DFT results

[transition-state theory on rev-vdW-DF2//r2SCAN+rVV10] clean Cu(111), reaction Hf(NMe2)4 → Hf(NMe2)3* + NMe2* (Hf(NMe2)4 = tetrakis(dimethylamido)hafnium) at a full inhibitor layer of hexanethiol (bound by HexSH → C6H13S* + ½ H2; 6.1 per nm²), supercell area 1.48 nm², p_gas = 10 Pa (remark: not checked against measurements; a surface atom is drawn up, over an unknown barrier; from a constrained structure, not a true saddle; its electronic state is in doubt; with estimated vibrations): log10 of the rate constant of the reaction from the adsorbed state in s⁻¹ (250 °C) = -25.9
[transition-state theory on optB88-vdW//r2SCAN+rVV10] amorphous Si3N4 with 4.3 NH2 and 4.3 NH per nm², reaction NH2* + butanal → N=C4H8* + H2O, 1.16 nm² cell, gas at 10 Pa (remark: r2SCAN+rVV10 missed its lab check on sticking probabilities; its edge-sharing tetrahedra may be unusually reactive; one patch of a glass that a learned potential made; the slab has a lower form; with estimated vibrations): log10 of the rate constant of the reaction from the adsorbed state in s⁻¹ (250 °C) = -3.6